Simulation summary

DFT-PBEsol run on LaIrSi3 (#107), neutral La-site vacancy, 25-atom host supercell finished: mean density of states in a window of roughly ±0.4 eV centred on EF = 0.330 states/eV per atom